| crystal | space group | case | method | softest optical mode frequency at q = 0 (negative if unstable) [cm-1] |
|---|---|---|---|---|
| β-tungsten monoboride | Cmcm | uniaxial ε_[001] = +1%, ε_⊥ = 0 | HSE06 | 160.7 |